{"compound": "Ga2Al3As4Sb", "space_group": "R3m, rhombohedral", "method": "PET-OMAD-S (machine-learned potential)", "remark": "without LO-TO splitting", "highest zone-center phonon [cm-1]": 364}
{"compound": "(110)-oriented fcc iron surface", "space_group": "Fm-3m, cubic", "system": "film 9.9 angstroms in thickness", "method": "GGA-PBE", "density of states within about 0.2 eV of the Fermi level [states/eV per atom]": 1.351, "spin polarisation near the Fermi level [%]": -8.68, "largest spin moment on one atom [μB]": 2.904}
{"compound": "CdZnSSe", "space_group": "P3m1, trigonal", "system": "neutral native cadmium interstitial, 36-atom supercell, +1% in-plane biaxial strain, (0001)-oriented in the ordered crystal's frame, pure-element reservoirs", "method": "GGA-PBE", "formation energy [eV]": 2.27}
{"compound": "CdHgTe2", "space_group": "P3m1", "method": "AM05", "formation energy [eV/atom]": -0.27}
{"compound": "HfTa4C5", "space_group": "C2/m", "system": "P substituting for C (next to 6 Ta), 1 in 15", "method": "GGA-PBEsol", "lattice constant a [Å]": 10.58, "lattice constant b [Å]": 3.192, "lattice constant c [Å]": 7.818, "mean distance from the doped site to its 6 nearest neighbours [Å]": 2.421, "change in volume per atom [%]": 2.951}
{"compound": "Ba2SrPbSn4O12", "space_group": "I4/mmm", "method": "GGA-PBEsol", "remark": "doubtful", "hole mass (harmonic mean over directions) [m_e]": 1.080}
{"compound": "Hf2GeN2O3", "space_group": "Cmc21", "method": "DFT-LDA", "remark": "doubtful: it includes the strain energy of another functional's geometry", "energy of mixing from Hf3N2O3 and Ge3N2O3 in the Cmcm structure [meV/atom]": 78.39}
{"compound": "SiO2 (silicon dioxide)", "space_group": "Cc, monoclinic", "system": "(010) surface plane, film 13.1 angstroms in thickness", "method": "r²SCAN", "ionization potential [eV]": 6.62, "experiment": "SiO2 (amorphous): ionisation energy 9.4 eV"}